DFT results

1. substitutional Cl at the O site in an amorphous Al2O3 stack between Mo(110) electrodes with 6.2 extra O/nm², 8.7 angstrom from the electrode's outer atomic plane at interface no. 1, inside non-crystalline Al2O3, bonding partners 3 Al, 8.9×10¹³ per square centimetre: DFT-HSE06 (remark: one site in one model; includes a wider rearrangement of the stack; a lone defect's would differ; not checked against measurements) formation energy at the electrode's Fermi level (against Cl2 molecules and O2 molecules) 4.21 eV
2. *SiCl2 → *SiCl + *Cl on t-MoSi2(112) (tetragonal phase, Si-terminated): harmonic transition-state theory on optB88-vdW//rev-vdW-DF2 (remark: the same calculation in rev-vdW-DF2 missed its lab check on barriers) log10 of the forward rate constant in s⁻¹ (200 °C) 9.1, log10 of the forward rate constant in s⁻¹ (300 °C) 9.7, log10 of the forward rate constant in s⁻¹ (400 °C) 10.1, log10 of the reaction probability per collision from the gas (300 °C) 0.0
3. amorphous Si3N4 with 4.3 F and 4.3 NH per nm², surface N atom (bonded to H and 2 Si; donating an H bond to O; 2.5 Å below the adsorbate-free surface's top heavy atom) beside reacted H2O (split into OH (on Si) and H (on N)), adsorption density 0.86 nm⁻²: HSE06 ΔSCF on r²SCAN+rVV10 geometries (remark: its lab check passed, but had no case like this; one small patch, and a learned potential made the glass; the surface is metastable, as it has a lower form; other products may be lower) core-level N 1s binding energy (from the vacuum level of the adsorbate-free surface, calibrated to one measured line) 402.96 eV, core-level N 1s binding-energy shift (relative to the substrate's own line) 0.06 eV
4. amorphous Ga-Zn oxide (Ga:Zn = 1:2), Zn atom (neighbours O at 1.92, 1.97, 2.03 and 2.03 Å; nearest metal Zn at 2.85 Å; 5.23 Å from the defect) at an O vacancy (charge +1; the missing O was bonded to 1 Ga and 3 Zn; nearest metals Ga at 2.0 Å, Zn at 2.2 Å, Zn at 2.3 Å, Zn at 2.7 Å and Zn at 3.3 Å): DFT-r2SCAN (remark: not checked against measurements; a learned potential made the glass; the isotropic part lacks core polarization; this form is never the stable one in HSE06) isotropic ⁶⁷Zn hyperfine coupling 8.6 MHz, principal ⁶⁷Zn hyperfine value (smallest in size) 8.3 MHz, principal ⁶⁷Zn hyperfine value (middle in size) 8.4 MHz, principal ⁶⁷Zn hyperfine value (largest in size) 9.1 MHz
5. ordered Hf0.5Zr0.5O2 in Pc, complex formed by Y at the Hf position and H at an interstitial site, polar orthorhombic phase, Hf and Zr in alternate (001) planes, charge -2, C1 symmetry, local vibrational mode: the highest of 3: HSE06 at r²SCAN's lattice harmonic wavenumber 1484 cm-1
6. dried a-SiO2 with strained, exposed Si sites and 1.4 free OH/nm², butanethiol adsorbed, cell footprint 1.45 nm², gas pressure set to 10 Pa: transition-state theory on r²SCAN+rVV10 (remark: not checked against measurements; one patch of a glass that a learned potential made; the slab has a lower form) log10 of the equilibrium fractional coverage by the intact molecule, ignoring reactions (250 °C) -3.4
7. dimerized Si(100)-(2×1) surface saturated with one H atom per dimer atom, reaction Si-H* + HfCp2Me2 → Si-Hf(C5H5)2Me* + CH4 (HfCp2Me2 = bis(cyclopentadienyl)dimethylhafnium), 1.18 nm² supercell: rev-vdW-DF2//r²SCAN+rVV10 (remark: not checked against measurements) reaction energy (from the separated reactants to the adsorbed products) -1.21 eV, reaction energy (from the separated reactants to the separated products) -1.02 eV, desorption energy of the gaseous product 0.19 eV
8. OH-terminated m-HfO2(-111) (terminal OH: 2.3 nm⁻², bridging OH: 2.3 nm⁻²), Cl atom (bonded to Zr, and to Hf of the surface; one of 2 alike) of intact adsorbed ZrCl4, adsorption density 0.76 nm⁻²: r²SCAN ΔSCF on r²SCAN+rVV10 geometries (remark: its lab check passed, but had no case like this; at best metastable, as a reacted form is lower; a bond of the surface opens) core-level Cl 2p3/2 binding energy (from the vacuum level of the adsorbate-free surface, calibrated to one measured line) 203.69 eV
9. gaseous NbCl5, the monomer of Nb2Cl10, from the crystal with space group C2/m, 3 formula units per primitive cell: rev-vdW-DF2 dipole moment 0.00 D, lowest harmonic wavenumber 57 cm-1
10. TiN (100), bare, reaction [C6H6N]* + Ru(C6H6)(chd) → [C6H6N]Ru(C6H6)* + chd (Ru(C6H6)(chd) = (benzene)(1,3-cyclohexadiene)ruthenium) at a full inhibitor layer of aniline (bound by aniline → C6H6N* + ½ H2; 4.5 per nm²), cell footprint 1.78 nm², gas pressure set to 10 Pa: transition-state theory on r²SCAN+rVV10 (remark: not checked against measurements; from a constrained structure, not a true saddle; with estimated vibrations) Arrhenius activation energy of the reaction from the adsorbed state (250 °C) 5.50 eV, log10 of the prefactor of the reaction from the adsorbed state in s⁻¹ (250 °C) 13.0, log10 of the rate constant of the reaction from the adsorbed state in s⁻¹ (250 °C) -40.0, log10 of the reaction probability per collision (250 °C) -53.4
11. Si2N2O in Cmc21, Bi on Si's site, charge +1, atom: O with 1 Si at 1.66 Å and 1 Bi at 1.99 Å, 2.0 Å from the defect: DFT-r2SCAN Bader charge of O (ground state) -1.29 e, change in the Bader charge of O (from the perfect crystal) 0.35 e
12. borosilicate glass with an atomic ratio B:Si = 4:15 (modeled as Si30B8O72), reaction Si-O + HF → Si-F + H-O of one molecule with one Si-O bond, at a typical Si–O–Si linkage of 126°, breaking bond 1.63 Å, target Si bonded to 4 O, leaving O to 2 Si: r²SCAN+rVV10 (remark: barely checked against measurements; the glass is a bond-switching model; probably about 0.2 eV too low, to judge by coupled cluster on molecules; the highest of 2 saddles) transition-state energy (relative to the free gas and the empty glass) 0.94 eV, activation barrier (from the molecule's lowest state beside the bond) 1.32 eV
13. single gas-phase pair of neutral Mn and Br atoms, lowest-energy state found, with respect to the isolated atoms: scalar-relativistic PBE0 (remark: not checked against measurements) interaction energy (0.25 Å apart) 9140.7 eV, interaction energy (0.3 Å apart) 5994.8 eV, interaction energy (0.35 Å apart) 4095.8 eV, interaction energy (0.4 Å apart) 2778.8 eV, interaction energy (0.45 Å apart) 1949.5 eV, interaction energy (0.5 Å apart) 1415.9 eV
14. Ce-alloyed polar Pca2₁ Hf0.5Zr0.5O2 with Ce on 6.25% of cation sites, 0% biaxially strained (001) film, disorder represented by a single Hf15Zr15Ce2O64 SQS, concerted polarization flip, polar and spacer layers exchanging roles: HSE06 on r²SCAN+rVV10 geometries computed band gap (at the transition state) 4.2 eV
15. gas-phase reaction RuO4 + SiH(OSiH3)3 → RuO2(OSi(OSiH3)3)(OH), second reactant: a molecular model of a hydride; surface modeled: silica: PW6B95-D3(BJ)//ωB97X-D3(BJ) (remark: not checked against measurements) reaction enthalpy at 298 K -359.1 kJ/mol
16. clean RuAl(110) slab, C atom (bonded to 3 C, and to Ru of the surface) of intact adsorbed Pt(MeCp)Me3, adsorption density 1.00 nm⁻²: RPBE ΔSCF on r²SCAN+rVV10 geometries (remark: its lab check passed, but had no case like this; partly dissociated, with a bond stretched by over 18%; at best metastable, as a reacted form is lower) core-level C 1s binding energy (from the Fermi level, calibrated to one measured line) 284.21 eV